Calculated properties

Pb₉TiO₁₁ (space group P4, no. 75); DFT (r2SCAN) (remark: signs depend on the cell's orientation); second-harmonic coefficient (d33): 2.80 pm/V; second-harmonic coefficient (d31): 1.71 pm/V
Sr2RhRuO8 (space group P1); r2SCAN and HSE06 (remark: signs depend on the cell's orientation); piezoelectric stress coefficient (e31): -0.08 C/m²; piezoelectric stress coefficient (e32): 0.06 C/m²; piezoelectric stress coefficient (e33): -0.10 C/m²; piezoelectric stress coefficient (e34): 0.00 C/m²; piezoelectric stress coefficient (e35): -0.01 C/m²; piezoelectric stress coefficient (e36): -0.09 C/m²
monoclinic HfO2 (space group P21/c); DFT (r2SCAN); percent change of axes for 1 percent of volume (a): 0.41; percent change of axes for 1 percent of volume (b): 0.08; percent change of axes for 1 percent of volume (c): 0.54
Ba₅Bi₃ (space group P6₃/mcm, no. 193); r2SCAN+rVV10; mean phonon frequency (Ba): 69 cm-1; mean phonon frequency (Bi): 62 cm-1
tetragonal yttrium oxide fluoride, T/K = 300; DFT (r2SCAN); median free path (heat carriers): 4.2 nm; median speed (heat carriers): 3.8 km/s; median lifetime (heat carriers): 1.4 ps
CuNb13O33 (space group C2/m), holes; r2SCAN+SOC (remark: The undoped crystal's own electrons and holes change the coefficient by 10 μV/K or more up to 10¹⁹ per cm³ at 900 K, and the second set's often at heavier doping and lower temperature too. Those values, of which some even have their sign reversed, hang on the gap, and on giving electrons and holes the same relaxation time. r2SCAN usually makes a gap too narrow. HSE06 gives these bands a gap of 1.96 eV; The holes are so heavy that they may hop rather than move in bands, which the calculation assumes); highest power factor over relaxation time (300 K): 2.5 ×10¹⁰ W/(m K² s); highest power factor over relaxation time (600 K): 3.0 ×10¹⁰ W/(m K² s); highest power factor over relaxation time (900 K): 3.2 ×10¹⁰ W/(m K² s)
thorium oxide sulfide (space group P4/nmm, no. 129), positive charge carriers (holes); r2SCAN+SOC; Seebeck coefficient at 300 K (doping 1e+18 per cm³): 498 μV/K; Seebeck coefficient at 300 K (doping 1e+19 per cm³): 304 μV/K; Seebeck coefficient at 300 K (doping 1e+20 per cm³): 131 μV/K; Seebeck coefficient at 300 K (doping 1e+21 per cm³): 36 μV/K
rubidium germanium triiodide (space group P2₁2₁2₁, no. 19); r2SCAN+rVV10 and r2SCAN; elastic constant (C44): 9.6 GPa; elastic constant (C55): 11.5 GPa; elastic constant (C66): 14.9 GPa
Ba3AlHO4 (space group Pnma); DFT (r2SCAN); rms displacement at 298 K (O, a): 0.109 Å; rms displacement at 298 K (O, b): 0.103 Å; rms displacement at 298 K (O, c): 0.110 Å; rms displacement at 298 K (H, a): 0.163 Å; rms displacement at 298 K (H, b): 0.182 Å; rms displacement at 298 K (H, c): 0.174 Å
sodium hexafluoroplatinate(IV) (space group P321, no. 150); DFT (r2SCAN); strongest Raman line: 591 cm-1; strongest Raman line percent of area: 28; strongest Raman line efficiency: 72 ×10⁻⁹ per cm per sr; total Raman efficiency: 260 ×10⁻⁹ per cm per sr; mean electronic permittivity: 2.16
MnCrAsO₆ (space group P4₂nm, no. 102), T/K = 600; r2SCAN+U; lattice thermal conductivity: 17 W/(m K); isotopically pure lattice thermal conductivity: 17 W/(m K); lattice thermal conductivity in 100 nm grains: 12 W/(m K); lattice thermal diffusivity: 4.3 mm²/s; isochoric heat capacity: 3.95 MJ/(m³ K); heat capacity weighted anharmonic linewidth percent of frequency: 1.6
alpha-dysprosium sesquisulfide, T/K = 600; DFT (r2SCAN); lattice thermal conductivity: 1.3 W/(m K); isotopically pure lattice thermal conductivity: 1.3 W/(m K); lattice thermal conductivity in 100 nm grains: 1.2 W/(m K); lattice thermal diffusivity: 0.71 mm²/s; isochoric heat capacity: 1.89 MJ/(m³ K); heat capacity weighted anharmonic linewidth percent of frequency: 4.8
Ta2NbO7F (space group Cmmm), electrons; HSE06+SOC; Seebeck coefficient at 300 K (doping 1e+18 per cm³): -456 μV/K; Seebeck coefficient at 300 K (doping 1e+19 per cm³): -266 μV/K; Seebeck coefficient at 300 K (doping 1e+20 per cm³): -130 μV/K; Seebeck coefficient at 300 K (doping 1e+21 per cm³): -30 μV/K
LaCrOS₂ (space group Pnma, no. 62); DFT (r2SCAN); specific heat at 300 K: 0.406 J/(g K)
PdPtF6 (space group R-3), at 600 K; DFT (r2SCAN); lattice thermal conductivity: 4.2 W/(m K); isotopically pure lattice thermal conductivity: 4.2 W/(m K); lattice thermal conductivity in 100 nm grains: 3.5 W/(m K); lattice thermal diffusivity: 1.4 mm²/s; isochoric heat capacity: 3.00 MJ/(m³ K); heat capacity weighted anharmonic linewidth percent of frequency: 6.9
CsNiCl3 (space group P63/mmc), at 300 K; r2SCAN+U+rVV10; median speed (heat carriers along the worst direction): 1.4 km/s; median lifetime (heat carriers along the worst direction): 8.9 ps
LiNbO3-type nickel titanium trioxide; r2SCAN+U; vibrational free energy (50 K): 70 meV/atom; vibrational free energy (100 K): 69 meV/atom; vibrational free energy (200 K): 63 meV/atom; vibrational free energy (298 K): 49 meV/atom; vibrational free energy (600 K): -28 meV/atom; vibrational free energy (1000 K): -185 meV/atom
samarium orthoarsenate (space group I4₁/a, no. 88), conduction electrons; r2SCAN+SOC; Seebeck coefficient at 600 K (doping 1e+18 per cm³): -641 μV/K; Seebeck coefficient at 600 K (doping 1e+19 per cm³): -447 μV/K; Seebeck coefficient at 600 K (doping 1e+20 per cm³): -278 μV/K; Seebeck coefficient at 600 K (doping 1e+21 per cm³): -142 μV/K
vanadium(IV) carbonate (space group P2₁/c, no. 14), T/K = 600; r2SCAN+U; median speed (heat carriers along the worst direction): 1.7 km/s; median lifetime (heat carriers along the worst direction): 1.4 ps
Tm₂Cu₂In (space group P4/mbm, no. 127); DFT (r2SCAN); phonon energy below which half of the resistivity at 77 K lies: 9.7 meV
BT2 (space group C2, no. 5); DFT (r2SCAN); largest Pockels coefficient: 13.3 pm/V; largest n3r: 143 pm/V; largest n3r over the permittivity along the field: 3.98 pm/V
NaNd2OsO6 (space group P21/c); DFT (r2SCAN); rms displacement along one axis at 298 K (Na): 0.086 Å; rms displacement along one axis at 298 K (Nd): 0.074 Å; rms displacement along one axis at 298 K (Os): 0.058 Å; rms displacement along one axis at 298 K (O): 0.086 Å
Tb2S3 (space group Pnma); DFT (r2SCAN); static dielectric constant: 18.6
ZnC₆H₂O₄N₂·2H₂O (space group P1̄, no. 2); r2SCAN+rVV10; rms displacement along one axis at 298 K (Zn): 0.120 Å; rms displacement along one axis at 298 K (C): 0.114 Å; rms displacement along one axis at 298 K (O): 0.137 Å; rms displacement along one axis at 298 K (N): 0.114 Å; rms displacement along one axis at 298 K (H): 0.177 Å